CaHgH<sub>3</sub>F (space group Amm2, No. 38) | PBE+D3(BJ) (remark: without LO-TO splitting) | highest-frequency Γ mode without LO–TO splitting 1400 1/cm
InAl<sub>2</sub>GaO<sub>6</sub> (space group R3, No. 146) | r2SCAN (remark: without LO-TO splitting) | highest-frequency Γ mode without LO–TO splitting 713 1/cm